Calculations on P on Si's site next to interstitial F in 4H-SiC (P63mc) (in its lowest form at each charge) with DFT-HSE06 (remark: not checked against measurements) yield a formation energy relative to the unstrained crystal at -1.5% hydrostatic volume strain, defect charge 0 of 133 meV, a formation energy relative to the unstrained crystal at +1.5% hydrostatic volume strain, defect charge 0 of -128 meV, a change in defect formation energy at -2% biaxial strain in the (001) plane for charge state 0 of 288 meV, a change in defect formation energy at +2% biaxial strain in the (001) plane for charge state 0 of -289 meV, a strain-induced shift in formation energy for the lowest-energy defect orientation, uniaxial stress along [100], -1% strain, q = 0 of 46 meV and a strain-induced shift in formation energy for the lowest-energy defect orientation, uniaxial stress along [100], +1% strain, q = 0 of -61 meV.
Calculations on interstitial Ge in diamond cubic Si (Fd-3m) (in its lowest form at each charge) with DFT-HSE06 yield a formation energy relative to the unstrained crystal at -1.5% hydrostatic volume strain, defect charge 0 of 142 meV, a formation energy relative to the unstrained crystal at +1.5% hydrostatic volume strain, defect charge 0 of -140 meV, a change in defect formation energy at -2% biaxial strain in the (001) plane, most favorable orientation, charge state 0 of 187 meV, a change in defect formation energy at +2% biaxial strain in the (001) plane, most favorable orientation, charge state 0 of -311 meV, a strain-induced shift in formation energy for the lowest-energy defect orientation, uniaxial stress along [110], -1% strain, q = 0 of 7 meV and a strain-induced shift in formation energy for the lowest-energy defect orientation, uniaxial stress along [110], +1% strain, q = 0 of -131 meV.
Calculations on the sodium–vacancy complex (Na_{Zn}–V_{O}) in ZnO (in its lowest form at each charge) with DFT-HSE06 (remark: not checked against measurements) yield a ΔEf (q = +1, EF = E_VBM) at a hydrostatic volume change ΔV/V0 = -1.5% of 182 meV, a ΔEf (q = +1, EF = E_VBM) at a hydrostatic volume change ΔV/V0 = +1.5% of -190 meV, a ΔE_form (-2% biaxial strain, (001) plane, q = +1, EF at VBM) of 284 meV, a ΔE_form (+2% biaxial strain, (001) plane, q = +1, EF at VBM) of -380 meV, a change in defect formation energy at -1% strain under uniaxial stress along [100] for charge state +1, most favorable orientation, Fermi level at the VBM of 58 meV and a change in defect formation energy at +1% strain under uniaxial stress along [100] for charge state +1, most favorable orientation, Fermi level at the VBM of -41 meV.
With DFT-HSE06, we obtain for the aluminum–lithium complex (Al_{Hf}–Liᵢ) in monoclinic HfO₂ (in its lowest form at each charge) (remark: not checked against measurements) a formation energy relative to the unstrained crystal at -1.5% hydrostatic volume strain, defect charge 0 of -56 meV, a formation energy relative to the unstrained crystal at +1.5% hydrostatic volume strain, defect charge 0 of 60 meV, a change in defect formation energy at -2% biaxial strain in the (001) plane for charge state 0 of -312 meV, a change in defect formation energy at +2% biaxial strain in the (001) plane for charge state 0 of 239 meV, a strain-induced shift in formation energy for charge state q = 0, uniaxial stress along [100], ε = -1% of -25 meV and a strain-induced shift in formation energy for charge state q = 0, uniaxial stress along [100], ε = +1% of 28 meV.
Calculations on the nitrogen–vacancy complex (N_{O}–V_{Al}) in theta-Al₂O₃ (#12) (in its lowest form at each charge) with DFT-HSE06 (remark: the supercell may bias an open shell's anisotropy; not checked against measurements) yield a formation energy relative to the unstrained crystal at -1.5% hydrostatic volume strain, defect charge 0 of 42 meV, a formation energy relative to the unstrained crystal at +1.5% hydrostatic volume strain, defect charge 0 of -52 meV, a change in defect formation energy at -2% biaxial strain in the (001) plane for charge state 0 of -212 meV, a change in defect formation energy at +2% biaxial strain in the (001) plane for charge state 0 of 153 meV, a strain-induced shift in formation energy for charge state q = 0, uniaxial stress along [100], ε = -1% of -45 meV and a strain-induced shift in formation energy for charge state q = 0, uniaxial stress along [100], ε = +1% of 47 meV.
Calculations on N on O's site next to a vacancy of In in bixbyite In2O3 (Ia-3) (in its lowest form at each charge) with DFT-HSE06 (remark: not checked against measurements) yield a ΔEf (q = +2, EF = E_VBM) at a hydrostatic volume change ΔV/V0 = -1.5% of 61 meV, a ΔEf (q = +2, EF = E_VBM) at a hydrostatic volume change ΔV/V0 = +1.5% of -80 meV, a formation energy shift for q = +2 at EF = EV under -2% in-plane biaxial strain on (001), energetically preferred orientation of 74 meV, a formation energy shift for q = +2 at EF = EV under +2% in-plane biaxial strain on (001), energetically preferred orientation of -130 meV, a change in defect formation energy at -1% strain under uniaxial stress along [110] for charge state +2, most favorable orientation, Fermi level at the VBM of 2 meV and a change in defect formation energy at +1% strain under uniaxial stress along [110] for charge state +2, most favorable orientation, Fermi level at the VBM of -39 meV.
With DFT-HSE06, we obtain for a ruthenium dopant on an aluminum site (Ru_{Al}) in AlN (in its lowest form at each charge) (remark: not checked against measurements) a formation energy relative to the unstrained crystal at -1.5% hydrostatic volume strain, defect charge 0 of 86 meV, a formation energy relative to the unstrained crystal at +1.5% hydrostatic volume strain, defect charge 0 of -85 meV, a change in defect formation energy at -2% biaxial strain in the (001) plane for charge state 0 of 353 meV, a change in defect formation energy at +2% biaxial strain in the (001) plane for charge state 0 of -350 meV, a strain-induced shift in formation energy for the lowest-energy defect orientation, uniaxial stress along [100], -1% strain, q = 0 of 24 meV and a strain-induced shift in formation energy for the lowest-energy defect orientation, uniaxial stress along [100], +1% strain, q = 0 of -102 meV.
Calculations on In on Zn's site in InGaZnO4 (P2/m) (with its cations ordered, in its lowest form at each charge) with DFT-HSE06 (remark: not checked against measurements) yield a ΔEf (q = +1, EF = E_VBM) at a hydrostatic volume change ΔV/V0 = -1.5% of 144 meV, a ΔEf (q = +1, EF = E_VBM) at a hydrostatic volume change ΔV/V0 = +1.5% of -138 meV, a ΔE_form (-2% biaxial strain, (001) plane, q = +1, EF at VBM) of -29 meV, a ΔE_form (+2% biaxial strain, (001) plane, q = +1, EF at VBM) of 42 meV, a formation energy relative to the unstrained crystal at -1% strain under [100] uniaxial stress, charge +1, Fermi energy at the valence band edge of 8 meV and a formation energy relative to the unstrained crystal at +1% strain under [100] uniaxial stress, charge +1, Fermi energy at the valence band edge of -8 meV.
With DFT-HSE06, we obtain for Mg on Si's site in beta-Si3N4 (P63/m) (in its lowest form at each charge) (remark: the supercell may bias an open shell's anisotropy; not checked against measurements) a formation energy relative to the unstrained crystal at -1.5% hydrostatic volume strain, defect charge 0 of 248 meV, a formation energy relative to the unstrained crystal at +1.5% hydrostatic volume strain, defect charge 0 of -250 meV, a change in defect formation energy at -2% biaxial strain in the (001) plane for charge state 0 of 497 meV, a change in defect formation energy at +2% biaxial strain in the (001) plane for charge state 0 of -576 meV, a strain-induced shift in formation energy for the lowest-energy defect orientation, uniaxial stress along [100], -1% strain, q = 0 of 3 meV and a strain-induced shift in formation energy for the lowest-energy defect orientation, uniaxial stress along [100], +1% strain, q = 0 of -164 meV.
Calculations on C on O's site next to a vacancy of O in HfZrO4 (Pc) (an ordered alloy, in its lowest form at each charge) with DFT-HSE06 (remark: not checked against measurements) yield a ΔEf (q = +2, EF = E_VBM) at a hydrostatic volume change ΔV/V0 = -1.5% of 64 meV, a ΔEf (q = +2, EF = E_VBM) at a hydrostatic volume change ΔV/V0 = +1.5% of -71 meV, a ΔE_form (-2% biaxial strain, (001) plane, q = +2, EF at VBM) of 88 meV, a ΔE_form (+2% biaxial strain, (001) plane, q = +2, EF at VBM) of -145 meV, a formation energy relative to the unstrained crystal at -1% strain under [100] uniaxial stress, charge +2, Fermi energy at the valence band edge of 5 meV and a formation energy relative to the unstrained crystal at +1% strain under [100] uniaxial stress, charge +2, Fermi energy at the valence band edge of -6 meV.
With DFT-HSE06, we obtain for B on Si's site next to interstitial H in alpha-quartz SiO2 (P3221) (in its lowest form at each charge) (remark: not checked against measurements) a formation energy relative to the unstrained crystal at -1.5% hydrostatic volume strain, defect charge 0 of -16 meV, a formation energy relative to the unstrained crystal at +1.5% hydrostatic volume strain, defect charge 0 of 16 meV, a change in defect formation energy at -2% biaxial strain in the (001) plane for charge state 0 of -42 meV, a change in defect formation energy at +2% biaxial strain in the (001) plane for charge state 0 of 31 meV, a strain-induced shift in formation energy for the lowest-energy defect orientation, uniaxial stress along [100], -1% strain, q = 0 of -40 meV and a strain-induced shift in formation energy for the lowest-energy defect orientation, uniaxial stress along [100], +1% strain, q = 0 of -18 meV.
Calculations on the carbon–lithium complex (C_{O}–Liᵢ) in monoclinic Ga₂O₃ (in its lowest form at each charge) with DFT-HSE06 (remark: not checked against measurements) yield a ΔEf (q = +1, EF = E_VBM) at a hydrostatic volume change ΔV/V0 = -1.5% of 183 meV, a ΔEf (q = +1, EF = E_VBM) at a hydrostatic volume change ΔV/V0 = +1.5% of -176 meV, a ΔE_form (-2% biaxial strain, (001) plane, q = +1, EF at VBM) of 765 meV, a ΔE_form (+2% biaxial strain, (001) plane, q = +1, EF at VBM) of -598 meV, a formation energy relative to the unstrained crystal at -1% strain under [100] uniaxial stress, charge +1, Fermi energy at the valence band edge of 176 meV and a formation energy relative to the unstrained crystal at +1% strain under [100] uniaxial stress, charge +1, Fermi energy at the valence band edge of -169 meV.
Calculations on an yttrium dopant on a germanium site (Y_{Ge}) in rutile GeO₂ (#136) (in its lowest form at each charge) with DFT-HSE06 (remark: the supercell may bias an open shell's anisotropy; not checked against measurements) yield a formation energy relative to the unstrained crystal at -1.5% hydrostatic volume strain, defect charge 0 of 386 meV, a formation energy relative to the unstrained crystal at +1.5% hydrostatic volume strain, defect charge 0 of -376 meV, a change in defect formation energy at -2% biaxial strain in the (001) plane for charge state 0 of 564 meV, a change in defect formation energy at +2% biaxial strain in the (001) plane for charge state 0 of -473 meV, a strain-induced shift in formation energy for charge state q = 0, uniaxial stress along [100], ε = -1% of 69 meV and a strain-induced shift in formation energy for charge state q = 0, uniaxial stress along [100], ε = +1% of -75 meV.
Calculations on a lanthanum dopant on a hafnium site (La_{Hf}) in HfSiO₄ (#141) (in its lowest form at each charge) with DFT-HSE06 (remark: not checked against measurements) yield a ΔEf (q = -1, EF = E_VBM) at a hydrostatic volume change ΔV/V0 = -1.5% of 395 meV, a ΔEf (q = -1, EF = E_VBM) at a hydrostatic volume change ΔV/V0 = +1.5% of -387 meV, a ΔE_form (-2% biaxial strain, (001) plane, q = -1, EF at VBM) of 746 meV, a ΔE_form (+2% biaxial strain, (001) plane, q = -1, EF at VBM) of -665 meV, a change in defect formation energy at -1% strain under uniaxial stress along [100] for charge state -1, most favorable orientation, Fermi level at the VBM of 171 meV and a change in defect formation energy at +1% strain under uniaxial stress along [100] for charge state -1, most favorable orientation, Fermi level at the VBM of -164 meV.
With DFT-HSE06, we obtain for B on Ga's site next to Li on Ga's site in wurtzite GaN (P63mc) (in its lowest form at each charge) (remark: not checked against measurements) a ΔEf (q = -1, EF = E_VBM) at a hydrostatic volume change ΔV/V0 = -1.5% of -204 meV, a ΔEf (q = -1, EF = E_VBM) at a hydrostatic volume change ΔV/V0 = +1.5% of 185 meV, a ΔE_form (-2% biaxial strain, (001) plane, q = -1, EF at VBM) of -491 meV, a ΔE_form (+2% biaxial strain, (001) plane, q = -1, EF at VBM) of 206 meV, a change in defect formation energy at -1% strain under uniaxial stress along [100] for charge state -1, most favorable orientation, Fermi level at the VBM of -133 meV and a change in defect formation energy at +1% strain under uniaxial stress along [100] for charge state -1, most favorable orientation, Fermi level at the VBM of 1 meV.
With DFT-HSE06, we obtain for Be on C's site in C (Fd-3m) (in its lowest form at each charge) (remark: the spin is unsure) a formation energy relative to the unstrained crystal at -1.5% hydrostatic volume strain, defect charge 0 of 187 meV, a formation energy relative to the unstrained crystal at +1.5% hydrostatic volume strain, defect charge 0 of -188 meV, a change in defect formation energy at -2% biaxial strain in the (001) plane, most favorable orientation, charge state 0 of 271 meV, a change in defect formation energy at +2% biaxial strain in the (001) plane, most favorable orientation, charge state 0 of -551 meV, a strain-induced shift in formation energy for the lowest-energy defect orientation, uniaxial stress along [110], -1% strain, q = 0 of 68 meV and a strain-induced shift in formation energy for the lowest-energy defect orientation, uniaxial stress along [110], +1% strain, q = 0 of -167 meV.